Calculations on monoclinic SrHfV2O8 [C2/c, #15] with r2SCAN+U yield a relative weight of four-phonon processes in the scattering of heat-conducting phonons at 300 K (r2SCAN+U Boltzmann transport) of 20.8 %. With r²SCAN, we obtain for the triclinic Cs2Rb8Cr11Te16 (010) surface [P1, #1] (remark: may be polar) an E_surf of 0.21 J m-2. Calculations on rhombohedral GaAl(BO3)2 [R-3, #148] (temperature: 300, grain: 20) with r²SCAN yield a c-axis phonon thermal conductivity κph at T = 300 K (Boltzmann transport equation, r²SCAN meta-GGA) of 19.62 W/m-K. Calculations on rhombohedral NaSbSe2 [R-3m, #166] with HSE yield an assured electron Fermi-surface complexity factor Nv*K* at the HSE06 level of 1.4, an assured DOS mass md* for electrons from HSE06 of 0.26 m_e, a smallest HSE06 direct gap between the first and second conduction bands near the band edge (up to 5 eV) of 1.14 eV and a HSE06 mean effective mass m* of the heavier charge carrier of 0.82 m_e. Calculations on rhombohedral TlY2Te4 [R-3m, #166] with vdW-DF-cx yield a total magnetic moment per atom of 0.00 μB per atom. With phonons alone in r2SCAN, at 300 K, we obtain for rhombohedral Mg3B2O2 [R-3m, #166] an electron mean free path λ at 300 K (r2SCAN) of 11.4 nm. With DD-r2SCANH, we obtain for hexagonal Al3Si9O3N13 [P63/m, #176] a calculated Eg of 6.07 eV. With GGA-PBEsol, we obtain for KCu4S3 [P4/mmm] an electron-phonon resistivity at 300 K of 64.4 μΩ cm. When it is measured, the resistivity is 250 μΩ cm (298 K). Calculations on orthorhombic Lu3O4Br [Cmcm, #63] with HSE yield a calculated Eg (direct) of 5.72 eV. Calculations on hexagonal Ni3InGa2 [P-6m2, #187] with r²SCAN yield a bulk elastic modulus of 134 GPa. With r²SCAN, we obtain for cubic LiAg3 [Pm-3m, #221] a shear modulus G of 19 GPa and an elastic modulus (E) of 52 GPa. With HSE06, on the structure from r2SCAN, we obtain for TiNbVO6 [C2/m] an ε_inf of 4.86. With r2SCAN+rVV10, we obtain for the (100) surface of Li3TaTe4 [P-43m] an E_surf of 0.27 J m-2. With r2SCAN+rVV10, we obtain for orthorhombic CaSnSCl2 [Imm2, #44] a total magnetic moment per atom of 0.00 μB per atom. Calculations on rhombohedral NaSiB3 [R-3m, #166] with HSE yield a calculated Eg (direct) of 3.56 eV. With perturbation theory (r2SCAN), we obtain for cinnabar (HgS) [P3121, #152] (temperature: 900, bands: hse06, carriers: electrons, doping: 19) an AMSET input high-frequency relative permittivity of 7.6. With GGA-PBEsol, we obtain for cubic Fe7Ga4Al20 [Pm-3, #200] a calculated Eg of 0.21 eV. With r²SCAN, we obtain for hexagonal NaTaW2Si6N12 [P63/mcm, #193] (temperature: 300) a r2SCAN BTE 4ph share of heat-carrying phonon scattering at T = 300 K of 6.6 % and a phonon mean free path at which the normalized cumulative κL reaches 0.5 (BTE with r2SCAN, T = 300 K) of 108.0 nm. With r²SCAN, we obtain for orthorhombic ScPtSi [Pnma, #62] a V/N of 16.6 Å3/atom. With r²SCAN, we obtain for orthorhombic TlFe2Te2 [Cmmm, #65] a bulk elastic modulus of 35 GPa. Calculations on I-Cu2WSe4 (temperature: 900, bands: hse06, carriers: electrons, doping: 19) with phonons at Γ and the response to a field (r2SCAN+rVV10) yield a zero-frequency dielectric constant ε(0) given to AMSET of 7.6 and an effective energy of the polar optical phonons of 26 meV. With r²SCAN, we obtain for trigonal Zr6CO2 [P-31m, #162] a total magnetic moment per atom of 0.00 μB per atom. Calculations on orthorhombic K2CdSiO4 [Pca21, #29] with r2SCAN+rVV10 yield a V/N of 15.5 Å3/atom. With r2SCAN+rVV10, we obtain for rhombohedral K2BaMo2O8 [R3m, #160] a mass per unit volume of 4.15 g/cc, a decomposition energy ΔEd (compound minus competing phases) of 8 meV atom⁻¹ and an E_coh of 5.52 eV/atom.